Computed values

1. 4H-SiC(000-1) with each top C singly capped by H, 12.2 H per nm² of which are replaced by F, removal of one surface atom as CF4(g), 0.98 nm² surface cell: HSE06//r2SCAN+rVV10 (remark: not checked against measurements; a rebuilt layer, which a real surface needn't reach; an upper bound; on the hexagonally stacked one of this polytype's two terraces) minimum removal energy over the sites sampled, any ligands coming from the surface 13.20 eV
2. GaN(0001) with 75% of the surface Ga atoms terminated by NH2 and 25% by NH3, after adsorption of 5.7 HF/nm², removal of one surface atom as GaF3(g), 1.05 nm² surface cell: HSE06//r2SCAN+rVV10 (remark: not checked against measurements; an upper bound; the polar slab has an unscreened field) minimum removal energy over the sites sampled, any ligands coming from the surface 4.92 eV
3. initially bare tetragonal SrTiO3(001), TiO2-ended, after replacing 2.5 O per nm² by 2 Br each, removal of one surface atom as TiBr4(g), 1.21 nm² cell: HSE06//r2SCAN+rVV10 (remark: not checked against measurements; a rebuilt layer, which a real surface needn't reach; an upper bound) minimum removal energy over the sites sampled, any ligands coming from the surface 3.93 eV
4. diamond(111), with one H on each top C atom, after replacing 9.1 H per nm² by F, removal of one surface atom as CF2(g), 0.88 nm² surface cell: r2SCAN+rVV10 (remark: not checked against measurements; an upper bound) minimum removal energy over the sites sampled, any ligands coming from the surface 8.86 eV
5. (0001) face of β-Si3N4 (6.0 OH + 6.0 NH per nm²) after adsorption of 5.3 HCl per nm², removal of one surface atom as SiCl4(g), 1.50 nm² surface cell: r2SCAN+rVV10 (remark: not checked against measurements; a rebuilt layer, which a real surface needn't reach; an upper bound; the starting surface has a lower form) minimum removal energy over the sites sampled, any ligands coming from the surface 4.88 eV
6. initially bare NbN(100), after replacing 5.2 N per nm² by 3 F each, removal of one surface atom as NbF2(g), 0.78 nm² cell: RPBE//r2SCAN+rVV10 (remark: not checked against measurements; a rebuilt layer, which a real surface needn't reach; an upper bound; the slab may be too thin) minimum removal energy over the sites sampled, any ligands coming from the surface 3.84 eV
7. initially bare GaAs(110), after adsorbing 4.4 HCl per nm², removal of one surface atom as GaCl(g), 1.35 nm² cell: r2SCAN+rVV10 (remark: not checked against measurements; an upper bound) minimum removal energy over the sites sampled, any ligands coming from the surface 3.66 eV
8. initially bare Ag(100), after adsorbing 12.0 O per nm², removal of one surface atom as AgO(g), 1.33 nm² cell: rev-vdW-DF2//r2SCAN+rVV10 (remark: not checked against measurements; a rebuilt layer, which a real surface needn't reach; an upper bound) minimum removal energy over the sites sampled, any ligands coming from the surface 4.18 eV
9. W(110) with 3.5 × 10¹⁴ F atoms/cm² adsorbed onto its 0.5 ML (2×1) phase of threefold-hollow O, removal of one surface atom as W(g), 1.13 nm² surface cell: rev-vdW-DF2//r2SCAN+rVV10 (remark: not checked against measurements; an upper bound) minimum removal energy over the sites sampled, any ligands coming from the surface 9.85 eV
10. initially bare m-ZrO2(-111) after adsorption of 5.3 HBr/nm², removal of one surface atom as ZrBr4(g), 1.33 nm² surface cell: RPBE//r2SCAN+rVV10 (remark: not checked against measurements; a rebuilt layer, which a real surface needn't reach; an upper bound) minimum removal energy over the sites sampled, any ligands coming from the surface 2.13 eV
11. F-exchanged Si(100)-(2×1):Br (one Br per dimer atom) with 6.8 Br per nm² converted to F, removal of one surface atom as SiF2(g), 1.18 nm² surface cell: HSE06//r2SCAN+rVV10 (remark: not checked against measurements; an upper bound) minimum removal energy over the sites sampled, any ligands coming from the surface 4.66 eV
12. Ge(111), with one H on each top Ge atom, after adsorbing 6.4 H per nm², removal of one surface atom as GeH3(g), 1.25 nm² cell: r2SCAN+rVV10 (remark: not checked against measurements; a rebuilt layer, which a real surface needn't reach; an upper bound) minimum removal energy over the sites sampled, any ligands coming from the surface 3.04 eV
13. F-covered Rh(100) at a coverage of 3.5 F atoms/nm², starting from the clean surface, removal of one surface atom as Rh(g), 1.15 nm² surface cell: rev-vdW-DF2//r2SCAN+rVV10 (remark: not checked against measurements; an upper bound) minimum removal energy over the sites sampled, any ligands coming from the surface 6.84 eV
14. surface obtained by adsorbing 3.1 HBr per nm² on the bare (001) face of anatase TiO2, removal of one surface atom as H2O(g), 1.28 nm² surface cell: RPBE//r2SCAN+rVV10 (remark: not checked against measurements; a rebuilt layer, which a real surface needn't reach; an upper bound; the starting surface has a lower form) minimum removal energy over the sites sampled, any ligands coming from the surface 0.36 eV
15. amorphous Si2N2O with 1.7 NH2, 3.4 OH and 3.4 NH per nm², after adsorbing 6.8 HF per nm², removal of one surface atom as SiF4(g), 1.18 nm² cell: HSE06//r2SCAN+rVV10 (remark: not checked against measurements; a rebuilt layer, which a real surface needn't reach; an upper bound; one patch of a glass that a learned potential made; the starting surface has a lower form) minimum removal energy over the sites sampled, any ligands coming from the surface 1.72 eV
16. initially unpassivated ZrN(100) with fluorine adsorbed to an areal density of 1.2 atoms/nm², removal of one surface atom as ZrF(g), 0.84 nm² surface cell: rev-vdW-DF2//r2SCAN+rVV10 (remark: not checked against measurements; an upper bound) minimum removal energy over the sites sampled, any ligands coming from the surface 8.66 eV
17. O-covered Pd(111) at a coverage of 22.9 O atoms/nm², starting from the clean surface, removal of one surface atom as Pd(g), 0.79 nm² surface cell: RPBE//r2SCAN+rVV10 (remark: not checked against measurements; a rebuilt layer, which a real surface needn't reach; an upper bound; its electronic state is in doubt; r2SCAN+rVV10's magnetism here may be an artefact) minimum removal energy over the sites sampled, any ligands coming from the surface 3.22 eV
18. O-covered Au(111) at a coverage of 6.9 O atoms/nm², starting from the clean surface, removal of one surface atom as Au(g), 0.87 nm² surface cell: rev-vdW-DF2//r2SCAN+rVV10 (remark: not checked against measurements; a rebuilt layer, which a real surface needn't reach; an upper bound) minimum removal energy over the sites sampled, any ligands coming from the surface 3.92 eV
19. initially clean (100) surface of MgO after 5.7 O per nm² have each been replaced by 2 Br, removal of one surface atom as MgBr2(g), 1.41 nm² surface cell: RPBE//r2SCAN+rVV10 (remark: not checked against measurements; a rebuilt layer, which a real surface needn't reach; an upper bound) minimum removal energy over the sites sampled, any ligands coming from the surface 1.57 eV
20. restructured a-SiO2 with OH groups after adsorption of 1.4 HF molecules per nm², removal of one surface atom as H2O(g), 1.45 nm² surface cell: HSE06//r2SCAN+rVV10 (remark: not checked against measurements; a rebuilt layer, which a real surface needn't reach; an upper bound; one patch of a glass that a learned potential made) minimum removal energy over the sites sampled, any ligands coming from the surface 0.61 eV
21. initially bare Ru(10-10), after adsorbing 8.7 S per nm², removal of one surface atom as Ru(g), 0.92 nm² cell: r2SCAN+rVV10 (remark: not checked against measurements; an upper bound; r2SCAN+rVV10's magnetism here may be an artefact) minimum removal energy over the sites sampled, any ligands coming from the surface 8.88 eV
22. initially bare InP(110), after adsorbing 12.2 O per nm², removal of one surface atom as InO(g), 1.47 nm² cell: RPBE//r2SCAN+rVV10 (remark: not checked against measurements; a rebuilt layer, which a real surface needn't reach; an upper bound) minimum removal energy over the sites sampled, any ligands coming from the surface 4.25 eV
23. initially clean rutile GeO2(110) with 2.8 O atoms per nm² each replaced by 2 Cl atoms, removal of one surface atom as GeCl4(g), 1.07 nm² surface cell: r2SCAN+rVV10 (remark: not checked against measurements; an upper bound; sensitive to the slab's thickness) minimum removal energy over the sites sampled, any ligands coming from the surface 3.04 eV